Calculated properties

compound & system & functional & work function φ [eV] \\
\hline
MoVSe4 & sheet, on the lattice of MoVS4 & DFT (r2SCAN) & 5.37 \\